Simulation summary

Au3NbSe2STe (space group Cm) by HISS => theoretical band gap E_g 1.6 eV